DFT results

Task: estimate the r²SCAN ΔSCF on r²SCAN+rVV10 geometries result for a surface Cu atom (bonded to 9 Cu, and to Si of the adsorbate; level with the adsorbate-free surface's top heavy atom; one of 2 alike) beside intact adsorbed SiH3 on pristine copper (111) substrate (1.14 nm⁻² coverage) (remark: its lab check passed, but had no case like this).
Answer: Cu 2p3/2 BE (vs. EF, one-point calibration to experiment) 932.84 eV, Cu 2p3/2 BE shift from the substrate signal 0.03 eV, initial-state term of ΔEB(Cu 2p3/2) relative to the substrate line 0.03 eV and final-state relaxation term in BE(Cu 2p3/2) − BE(substrate Cu 2p3/2) 0.00 eV